First-principles data

We ran harmonic transition-state theory on RPBE//rev-vdW-DF2 on the reaction Ir(cod)(Cp)* → Ir(cyclo[CCHCHCHCH])(cod)* + H* on Ir(111) precovered with 5.6 CO per nm² (1.61 nm² cell, cod: 1,5-cyclooctadiene) (remark: the barrier may be too low, as DFT didn't follow the whole path; any barrier to entering the layer is left out; may be too fast, as any rise to the separated fragments isn't counted) and found that its decadic logarithm of the reactive sticking coefficient at 300 °C in the absence of blocking by the layer is -17.3.
We ran harmonic transition-state theory on rev-vdW-DF2 on the reaction Ru(EtCp)(dmpd)* → Ru(EtCp)* + dmpd* on Ru(10-15) precovered with 5.9 CO per nm² (1.69 nm² cell, dmpd: 2,4-dimethylpentadienyl) (remark: this method missed its lab check on clean surfaces' barriers; the barrier may be too high, as the path starts above the reactants' lowest state; any barrier to entering the layer is left out; only an estimate, as no saddle converged; may be too fast, as any rise to the separated fragments isn't counted) and found that its decadic logarithm of the reactive sticking coefficient at 300 °C in the absence of blocking by the layer is 0.0.
When the reaction HCOOH* → HCOO* + H* on Mo(321) precovered with 1.2 PhEt per nm² (1.67 nm² cell, PhEt: ethylbenzene) is calculated with harmonic transition-state theory on RPBE//rev-vdW-DF2 (remark: any barrier to entering the layer is left out), the decadic logarithm of the reactive sticking coefficient at 300 °C in the absence of blocking by the layer is -0.5.